DFT results

We ran HSE on VZnGa2 (I-4m2, tetragonal) (+1.2% uniaxial strain along [001]) and found that its calculated VBM–CBM gap is 0.00 eV. We ran r²SCAN on CdAl4As2P2S (Pm, monoclinic) (-0.75% biaxial strain in the (001) plane) and found that its calculated VBM–CBM gap is 1.72 eV.